Computed values

Within RPBE, CoSi$_{2}$ (fluorite, C1), Σ11 (113)[1$\bar{1}$0] symmetric tilt GB, Mg on Co site (one solute per 0.94 nm² of boundary area) (remark: not checked against measurements) is found to have a segregation energy from its most stable form, off the lattice sites beside an empty Co site, in bulk CoSi2 (negative if bound) (most stable site) of -2.22 eV.